DFT results

compound & symmetry & method & D(EF) [per eV per atom] \\
\hline
Ag1 In4 Pd2 Rh1 & No. 166 & r2SCAN & 0.42 \\